DFT results

| compound | symmetry | method | result |
|---|---|---|---|
| rhombohedral LiYTe2 | R-3m | DD-r2SCANH with spin-orbit coupling | computed E_gap 1.63 eV |
| hexagonal CsTaSe3 | P63mc | HSEsol | V/N 30.1 A^3/atom |